Computed values

formula  space group  system  functional  remark  result
Hf2TaNbGe2  No. 71  titanium at the hafnium position, 1-in-10 replacement  HSE03  -  density of states within about 0.4 eV of the Fermi energy 0.393 states/eV per atom
ZrTe3  No. 11  -  rev-vdW-DF2  -  formation energy from the elements -0.72 eV per atom
spinel HgCr2O4  -  indium at the mercury position, 1-in-4 replacement  HSE06 hybrid DFT  doubtful: it includes the strain energy of another functional's geometry  ΔE_sub -1.22 eV
Ga5AlP6  P-4m2  Si substituting for Ga (site 3 of 3), 1 in 20  r2SCAN meta-GGA  doubtful  total magnetic moment per cell 0.469 Bohr magnetons; maximum spin magnetic moment on a single atom 0.057 Bohr magnetons
Ruddlesden-Popper Ba2ZrO4  I4/mmm  Ag substituting for Zr, 1 in 5  MS-PBEl  -  total magnetic moment per cell 1 Bohr magnetons; maximum spin magnetic moment on a single atom 0.337 Bohr magnetons
IrO2  P42/mnm  neutral O vacancy, 24-atom cell  r2SCAN meta-GGA  -  density of states within about 0.4 eV of the Fermi energy 0.478 states/eV per atom
Pb3SnTe4  No. 65  -  DD-PBE0  -  computed largest energy gap near the Fermi level 0.543 eV; computed energy of the lowest unoccupied state relative to the highest occupied state 0.543 eV
LaRhSi3  No. 107  neutral vacant rhodium site, 25 atoms/cell  r2SCAN meta-GGA  -  mean radial displacement of the defect's first coordination shell (positive outward) -0.023 Å; maximum host-atom displacement 0.294 Å
In3Bi3TeSe5  No. 8  -  GGA-PBEsol  -  formation energy from the elements -0.31 eV per atom
MgPbS2 (100)  No. 12  thickness t = 5.6 Å  HSE06 hybrid DFT  -  conduction band minimum below the vacuum level 2.62 eV
SrCu2O2  I41/amd  Te substituting for Cu, 1 in 12  r2SCAN+rVV10  -  computed energy of the lowest unoccupied state relative to the highest occupied state 0.000 eV
Mn4Co3  No. 148  -  mBEEF  -  density of states within about 0.4 eV of the Fermi energy 0.821 states/eV per atom; spin polarization near the Fermi level 41.76 %; maximum spin magnetic moment on a single atom 3.691 Bohr magnetons